Simulation summary

Pt4BaSe6 (C2/m, monoclinic), nonmagnetic calculation
functional: r²SCAN
density: 8.48 g/cm3
E_coh: 4.41 eV/atom